First-principles data

formula, space group, system, method, remark, result
clean InN(10-10) surface, -, "reaction Be (adatom) + In (top layer) → Be (top layer) + In (adatom) (an adatom's exchange into the top layer), 1.61 nm² cell", r²SCAN+rVV10, not checked against measurements; a carrier lies partly on the slab's underside, activation barrier 0.67 eV; reverse barrier 2.17 eV
"Si(100)-(2×1), with one Cl on each dimer atom, after replacing 0.8 Cl per nm² by F", -, "reaction Cl(surface) + HF(g) → F(surface) + HCl(g), 1.18 nm² cell", rev-vdW-DF2//r²SCAN+rVV10, r2SCAN+rVV10 missed its lab check on metals, mean reaction energy (from zero up to this coverage) -0.13 eV
"HfO2:Zr (antipolar Pbca, 75% of cation sites, adjacent cation planes ⊥ polar-phase b filled sequentially)", -, "stress-free, Zr24Hf8O64 cell", r2SCAN meta-GGA, not checked against measurements, energy relative to the polar Pca21 phase -11.5 meV per formula unit
an extra K atom in amorphous SiBCN with 8% H, -, "charge +1, mean over cells", r2SCAN meta-GGA, the glass is a bond-switching model, Bader charge of K (at the transition state of migration) 0.83 e; net spin moment (at the transition state of migration) 0 μB; distance from K to its nearest atom (at the transition state of migration) 2.45 Å; strain energy of the glass (at the transition state of migration) -0.18 eV
"N-doped amorphous In-Zn-O (one N_O, In:Zn = 1:5)", -, "at an O site originally bonded to Zn at 1.94 Å, In at 2.09 Å, In at 2.25 Å, Fermi level at the conduction band minimum, against ½N2 and ½O2", DD-PBE0, "a learned potential made the glass; not checked against measurements, and a related check on crystals missed; a single hole may be bound too weakly; one site in one model; may include the glass's own relaxation", formation energy (charge 0) 4.64 eV
wurtzite AlN with B on 16.7% of the cation sites and Y on 16.7% of the cation sites, -, "stress-free, one quasi-random Al32B8Y8N48 cell", r²SCAN+rVV10, -, volume per cation site 21.83 Å³; c/a ratio 1.513; mean internal parameter u 0.3858
"HfO2(-111) (monoclinic, clean surface)", -, "surface Hf atom (bonded to 6 O, and to N of the adsorbate; 1.2 Å below the adsorbate-free surface's top heavy atom) beside reacted SiMe2(NMe2)2 (split into C4H12NSi (on Hf and O) and C2H6N (on Hf)), coverage 0.76 per nm²", PBEsol ΔSCF on r²SCAN+rVV10 geometries, "its lab check passed, but had no case like this; its calibration, in a metal, may not carry over; other products may be lower; less sure for a transition metal in a compound", "core-level Hf 4f7/2 binding energy (from the vacuum level of the adsorbate-free surface, calibrated to one measured line) 20.71 eV"
ZnO (zinc monoxide), "P6_3mc, hexagonal", "90° basal-plane Shockley partial, Burgers vector 1/3⟨1-100⟩, line along ⟨11-20⟩, glide plane (0001), core structure: glide set, unreconstructed, dipole array with cores 15 Å apart", dielectric-dependent r²SCAN hybrid on r²SCAN geometries, "not checked against measurements; the cell has little or no gap, so it may not be converged; an electronic state is unsure", "line energy (core, elastic and stacking fault parts, mean of the O and Zn cores) 0.857 eV/Å"
"amorphous multicomponent oxide with In, Ga and Zn cations in a mole ratio of 4:2:3", -, "13 O atoms (those within 4 Å of the defect) at an O vacancy holding one H (charge -1; as H on metal; the missing O was bonded to 1 In, 1 Ga and 1 Zn; nearest metals Ga at 1.4 Å, In at 1.8 Å, Zn at 2.2 Å, In at 3.2 Å and Zn at 3.3 Å)", r2SCAN meta-GGA, "not checked against measurements; a learned potential made the glass; it may ionize in a larger cell; metals trap two of the electrons, and in HSE06 such forms are almost never as stable as charge +1; without the cell's charged background, about 0.2 eV higher per unit of positive charge", mean initial-state O 1s binding-energy shift (relative to the same atoms without the defect) -0.10 eV
CN* → C* + N* on Ir(211), -, -, RPBE//rev-vdW-DF2, -, activation barrier from the adsorbed reactant 1.14 eV
HfZrO4 (hafnium zirconate), "Pc, monoclinic", "vacancy-nitrogen pair (V_O–N_O), polar orthorhombic phase, Hf and Zr in alternate (001) planes, charge 0, spin 1/2, on the O site with 1 Hf and 2 Zr at a mean 2.11 Å and the O site with 2 Hf and 2 Zr at a mean 2.19 Å, about C1 symmetry, nucleus: Zr with 5 O at 2.04 to 2.26 Å and 1 N at 2.07 Å, 3.93 Å from the atom with the most spin", r²SCAN on HSE06 geometries, the isotropic part lacks core polarization; in a test radical the isotropic part was over 25% off the all-electron value, axial ⁹¹Zr hyperfine coupling b (A∥ = a + 2b) -6.39 MHz
reaction RhCp(CO)2(g) + 5/2 N2H4(g) → Rh(s) + 5 HCN(g) + 2 CO(g) + 5 H2(g), -, -, CCSD(T) with measured sublimation enthalpies, -, reaction enthalpy at 298 K 3.60 eV
gas-phase dissociative ionization e⁻ + Rh(allyl)(CO) → Rh(allyl) + CO⁺ + 2 e⁻, -, -, PBE0-D3(BJ)//ωB97X-D3(BJ), not checked against measurements, thermochemical threshold energy at 0 K 16.10 eV
dissociation of adsorbed SiF4 into SiF3* and F* on Si-terminated NiSi2(111), -, -, harmonic transition-state theory on r²SCAN+rVV10//rev-vdW-DF2, the same calculation in rev-vdW-DF2 missed its lab check on barriers, "log10 of the forward rate constant in s⁻¹ (200 °C) 0.4; log10 of the forward rate constant in s⁻¹ (300 °C) 2.3; log10 of the forward rate constant in s⁻¹ (400 °C) 3.7; log10 of the backward rate constant in s⁻¹ (300 °C, per site at unit coverages) -3.0; log10 of the reaction probability per collision from the gas (300 °C) -10.6"
Cl atom loss from gaseous SnCl3(OH) to form SnCl2(OH), -, -, B2GP-PLYP-D3(BJ)//ωB97X-D3(BJ), not checked against measurements, bond dissociation energy at 0 K 3.54 eV
electron-induced ion-pair dissociation of gaseous Ir(C2H4)(CO) into CO⁺ and Ir(C2H4)⁻, -, -, B2GP-PLYP-D3(BJ)//ωB97X-D3(BJ), not checked against measurements; a ground state's spin is unsure, thermochemical threshold energy at 0 K 16.05 eV
tetragonal germanium oxide, -, "arsenic at the germanium position (As_Ge), charge +1, no free-carrier scattering, 1e20 defects/cm³", HSE06 (partly with r²SCAN force constants) + T-matrix and Boltzmann transport, the same calculation in r2SCAN missed its lab check on dopants that give free carriers; the change in the bonds probably reaches beyond the atoms calculated, mean phonon-defect scattering rate from the mass change alone (1.5 THz) 0.00016 ns⁻¹; mean phonon-defect scattering rate from the mass change alone (2 THz) 0.00053 ns⁻¹; mean phonon-defect scattering rate from the mass change alone (3 THz) 0.0034 ns⁻¹; mean phonon-defect scattering rate from the mass change alone (4 THz) 0.019 ns⁻¹; mean phonon-defect scattering rate from the mass change alone (6 THz) 0.17 ns⁻¹; mean phonon-defect scattering rate from the mass change alone (8 THz) 0.12 ns⁻¹
bare W(110) as against amorphous SiO2 with 4.1 × 10¹⁴ OH/cm², -, "initial uptake of HfCl4 after the inhibitor diethyl disulfide (100 Pa; a full layer wherever it stays), precursor at 10 Pa", transition-state theory on rev-vdW-DF2//r²SCAN+rVV10 (no better than guessing on published processes), "this method missed its lab check on sticking probabilities; first steps on ideal surfaces, not a film's selectivity; one patch of a glass that a learned potential made; the limits are for a further step that takes 1 s or no time; the slab has a lower form; this approach missed its lab check on selectivity; uptake on W(110) is rough", lower limit of log10 of the uptake rate on W(110) over that on SiO2 (150 °C) -14.4; lower limit of log10 of the uptake rate on W(110) over that on SiO2 (250 °C) -14.7; lower limit of log10 of the uptake rate on W(110) over that on SiO2 (350 °C) -14.5; upper limit of log10 of the uptake rate on W(110) over that on SiO2 (150 °C) -6.3; upper limit of log10 of the uptake rate on W(110) over that on SiO2 (250 °C) -5.5; upper limit of log10 of the uptake rate on W(110) over that on SiO2 (350 °C) -4.7
gaseous RuH2(CO)4, -, name: tetracarbonyldihydridoruthenium, binary-encounter-Bethe (BEB) theory on Hartree-Fock orbitals with an ωB97M-V threshold, not checked against measurements; Hartree-Fock's electronic state may differ from DFT's, total electron-impact ionization cross section at 70 eV 14.9 Å²; total electron-impact ionization cross section at 100 eV 15.3 Å²; total electron-impact ionization cross section at 200 eV 13.1 Å²; total electron-impact ionization cross section at 500 eV 8.19 Å²; total electron-impact ionization cross section at 1000 eV 5.10 Å²
two-atom system of uncharged Cd and Hg in free space, -, "lowest electronic state found, relative to the separate atoms", scalar-relativistic ωB97M-V, not checked against measurements, interaction energy (2.6 Å apart) 0.478 eV; interaction energy (2.8 Å apart) 0.187 eV; interaction energy (3 Å apart) 0.051 eV
wurtzite-structure GaN containing 33.3 at.% calcium and 16.7 at.% tantalum relative to total cations, -, "stress-free, one quasi-random Ga24Ca16Ta8N48 cell", GGA-PBEsol, the same calculation in r2SCAN+rVV10 missed its lab check, optical permittivity perpendicular to c 6.40; optical permittivity along c 6.52
bare Ru(0001) surface, -, "ordered monolayer of the phosphonic acid C4H11O3P (R-PO(OH)2 → RPO3H* + ½ H2, R = butyl), 3.97 molecules per nm², 1 per cell", BEEF-vdW on rev-vdW-DF2 geometries, not checked against measurements, "reaction energy per molecule (from the uncoated surface and the gas, negative if favourable) -1.71 eV; work function of the uncoated surface 5.23 eV"
"MFM capacitor at 0 V (ferroelectric: Pca21 HfO2 (111), both electrodes: Pt (111))", -, "6 cation planes thick, fcc Pt strained to fit the film, abrupt single-domain model, polarization counted from cubic fluorite", r²SCAN+rVV10, not checked against measurements; an electrode reconstructed, out-of-plane zero-field polarization of the structure in the film's middle (counted from cubic fluorite) 32.9 μC/cm²; electric displacement field in the film's middle 33.2 μC/cm²; out-of-plane strain in the film's middle (relative to the bulk at the same in-plane lattice) 0.0 %
gas-phase ligand exchange Ru(C2H5)Cp(CO)2 + SiH3N(CH3)2 → Ru(N(CH3)2)Cp(CO)2 + SiH3CH2CH3, -, -, transition-state theory with Eckart tunneling on ωB97M-V//ωB97X-D3(BJ), "not checked against measurements; part of the path wasn't followed, so the barrier may be higher", "log10 of the reaction probability per collision (100 °C, high-pressure limit) -42.4; log10 of the reaction probability per collision (200 °C, high-pressure limit) -35.0; log10 of the reaction probability per collision (300 °C, high-pressure limit) -30.1; log10 of the reaction probability per collision (400 °C, high-pressure limit) -26.7"
RhAl, Pm-3m, off-center N on Rh's site, RPBE + defect scattering theory, not checked against measurements, residual resistivity in the dilute limit 18.1 μΩ cm per at.%
gas-phase dissociation MoO(NMe2)2⁺ → Mo(NMe2)2⁺ + O, -, -, ωB97M-V//ωB97X-D3(BJ), not checked against measurements, dissociation energy at 0 K 6.21 eV
single adsorbed nickel atom on (111)-oriented copper strained 1.5% in biaxial tension, -, -, GGA-PBEsol, the same calculation in r2SCAN+rVV10 missed its lab check on metal adatoms, adsorption energy from the free atom (negative if bound) -3.603 eV
clean W(110) surface, -, "reaction CH3O3S* → CH3O2S* + O* at a full inhibitor layer of methanesulfonic acid (bound by MeSO3H → CH3SO3* + ½ H2; 6.1 per nm²), 1.48 nm² cell", r²SCAN+rVV10, this method missed its lab check on layers' densities and losses, activation barrier 1.52 eV
"OH-terminated α-cristobalite SiO2(101), 4.9 single SiOH/nm²", -, "reaction O-H* + Mn(EtCp)2 → O-Mn(EtCp)* + EtCpH (first ligand exchange), 1.63 nm² cell", transition-state theory on rev-vdW-DF2//r²SCAN+rVV10, r2SCAN+rVV10 missed its lab check on barriers; a higher saddle may lie on the way; a spin crossing wasn't calculated; the products lie above the transition state, "log10 of the rate constant of crossing the barrier in s⁻¹ (from the adsorbed state, 100 °C) -4.3; log10 of the rate constant of crossing the barrier in s⁻¹ (from the adsorbed state, 200 °C) -0.5; log10 of the rate constant of crossing the barrier in s⁻¹ (from the adsorbed state, 300 °C) 2.1; log10 of the rate constant of crossing the barrier in s⁻¹ (from the adsorbed state, 400 °C) 3.8"
α-aluminium oxide, "R-3c, rhombohedral", "phosphorus at the oxygen position (P_O), charge -1, C2 symmetry", HSE06 at r²SCAN's lattice, -, mean distance from P to 4 Al neighbours (for the defect's P) 2.122 Å
gas-phase reaction Sc(OiPr)3 → ScH(OiPr)2 + Me2CO, -, -, ωB97M(2)//PBE0-D3(BJ), not checked against measurements; the saddle lies below the separated products; a lower saddle may have been missed, activation enthalpy at 298 K (one step) 123.1 kJ/mol
wurtzite gallium mononitride, -, "chromium at the gallium position (Cr_Ga), net spin 3 μB at charge 0 and 4 μB at charge -1", DD-r²SCAN, such values missed their lab check, "relaxation energy (charge 0, from the geometry of charge -1) 0.74 eV; Huang Rhys factor (charge 0, from the geometry of charge -1) 12; effective phonon energy (charge 0, along the 0/-1 configuration coordinate) 59 meV; relaxation energy (charge -1, from the geometry of charge 0) 0.71 eV; Huang Rhys factor (charge -1, from the geometry of charge 0) 12; effective phonon energy (charge -1, along the 0/-1 configuration coordinate) 54 meV"